Computed values

Task: estimate the HSE06 on r²SCAN geometries result for heavily doped InGaZnO4 (R3m) in which 1.4×10²¹ titanium atoms per cm³ replace 11.1% of the gallium atoms (crystalline, Ga and Zn in distinct layers, ordered neutral dopants, lattice constants fixed at pristine r2SCAN values, SOC neglected) (remark: not checked against measurements).
Answer: E_F − E_C (rigid-band approximation, undoped host at the same electron concentration) 1.329 eV and DOS at the Fermi level in the rigid-band approximation (undoped host, same electron density) 2e+21 per eV per cm³

Task: estimate the r²SCAN with HSE06 band edges result for P on Al's site in Al7BN8 (space group Cm) (an ordered alloy, on the 4b site with 4 N neighbours at a mean 1.88 Å, in the growth that favours it most, with chemical potentials relative to the elements of 0 eV for P and -2.23 eV for Al) (remark: a lower state may be missing; the host itself is unstable; the chemical potentials are unsure; not checked against measurements).
Answer: E_f(q = +2, E_F = E_VBM) -5.30 eV and energy of defect formation with the Fermi level at the gap centre -0.22 eV

Q: What does r²SCAN+rVV10 on rescaled rev-vdW-DF2 geometries give for Br in place of one Mo atom 4.4 Å below the Mo(110) surface (remark: the same calculation in rev-vdW-DF2 missed its lab check on pure metals)?
A: The Br_Mo defect formation energy with chemical potentials fixed by gas-phase HBr minus ½ H2 for Br and the elemental solid for Mo is 3.87 eV.

Task: estimate the PW6B95-D3(BJ)//ωB97X-D3(BJ) result for the gas-phase reaction CH3CH2OH + Si(CH3)(OSiH3)3 → CH4 + Si(OSiH3)3(OCH2CH3) (second reactant: a molecular model of a methyl; surface modeled: a low-k organosilicate) (remark: not checked against measurements).
Answer: enthalpy barrier at 298 K with respect to the free reactants on the singlet potential energy surface 160.7 kJ mol⁻¹

Q: What does r²SCAN on HSE06 geometries give for a hafnium–oxygen divacancy (V_Hf–V_O) in monoclinic HZO (space group #7) (polar orthorhombic phase, Hf and Zr in alternate (001) planes, charge -3, spin 1/2, on the O site with 2 Hf and 1 Zr at a mean 2.11 Å, about C1 symmetry, nucleus: Zr with 6 O at 2.02 to 2.28 Å, with the most spin) (remark: not checked against measurements)?
A: The quadrupolar coupling constant of ⁹¹Zr is -59.4 MHz.

Task: estimate the r²SCAN + transition-state theory result for H_i defect in amorphous In-Ga oxide, cation ratio In:Ga = 1:2 (N = 180 atoms, sample 1) (remark: a learned potential made the glass; the activation energy is too high, to judge by measurements).
Answer: activation energy for defect diffusion (charge +1, 100–400 °C) 1.38 eV and log10 of the diffusion pre-exponential factor D_0 in cm²/s, charge state +1, 100 to 400 °C -1.3

Task: estimate the scalar-relativistic CCSD(T) result for a single gas-phase pair of neutral As and Lu atoms (zero of energy at infinitely separated atoms, lowest electronic state obtained) (remark: not checked against measurements).
Answer: interaction energy at a separation of 1.2 Å 73.88 eV, interaction energy at a separation of 1.3 Å 47.38 eV, interaction energy at a separation of 1.4 Å 30.54 eV, interaction energy at a separation of 1.5 Å 19.69 eV, interaction energy at a separation of 1.6 Å 12.44 eV and interaction energy at a separation of 1.8 Å 3.707 eV

Task: estimate the transition-state theory on ωB97M-V//r²SCAN+rVV10 result for the reaction C4H10N* + H2O → BuNH2 + OH* at a full inhibitor layer of butylamine (bound by BuNH2 + OH* → C4H10N* + H2O; 4.2 per nm²) on amorphous HfO2 surface with an OH density of 6.7 nm⁻² (lateral cell area 1.19 nm², under 10 Pa of gas) (remark: r2SCAN+rVV10 missed its lab check on layers' densities and losses; a higher saddle may lie on the way; a lower path may exist; an unconfirmed saddle; one patch of a glass that a learned potential made; with estimated vibrations).
Answer: common logarithm of the net per-site reaction rate in s⁻¹ at 150 °C, competition from other reactions ignored -1.4, common logarithm of the net per-site reaction rate in s⁻¹ at 250 °C, competition from other reactions ignored -0.5, common logarithm of the net per-site reaction rate in s⁻¹ at 350 °C, competition from other reactions ignored 0.1 and common logarithm of the net per-site reaction rate in s⁻¹ at 450 °C, competition from other reactions ignored 0.6

Task: estimate the transition-state theory on HSE06-D3(BJ)//r²SCAN+rVV10 result for the reaction GaCl3(g) + NH2* → NH(GaCl2)* + HCl(g) (exchange with a surface group; the two bonds swap partners) at a surface Ga atom on GaN(0001) with H background coverage around the reaction site (H on 3 of every 4 surface atoms, including a neighbouring Ga, 1.05 nm² slab cell) (remark: not checked against measurements; the products lie above the transition state; the surface rearranged as it relaxed).
Answer: log10 of the surface reaction rate constant in s⁻¹, starting from the adsorbed state, at 700 °C 4.7, log10 of the surface reaction rate constant in s⁻¹, starting from the adsorbed state, at 900 °C 6.2 and log10 of the surface reaction rate constant in s⁻¹, starting from the adsorbed state, at 1100 °C 7.2

Q: What does r2SCAN give for Al self-diffusion in the plane of the Σ9 (221)[1-10] symmetric tilt GB of fcc Al (remark: this method missed its lab check)?
A: The vacancy formation energy of Al is 0.52 eV and the E^f_SIA (Al) is 0.80 eV.

Q: What does ωB97M-V//PBE0-D3(BJ) give for gaseous RuCl4 (remark: a ground state's spin is unsure)?
A: The energy of the quintet relative to the singlet is 29.4 kJ/mol and the energy of the triplet relative to the singlet is 32.7 kJ/mol.

Task: estimate the binary-encounter-Bethe (BEB) theory on Hartree-Fock orbitals with an ωB97M-V threshold result for gaseous MoO2Cl(NH2) (name: amidochlorodioxomolybdenum) (remark: not checked against measurements; Hartree-Fock's electronic state may differ from DFT's).
Answer: total electron-impact ionization cross section Q_ion(100 eV) 11.2 Å², total electron-impact ionization cross section Q_ion(200 eV) 9.41 Å², total electron-impact ionization cross section Q_ion(500 eV) 5.78 Å² and total electron-impact ionization cross section Q_ion(1000 eV) 3.57 Å²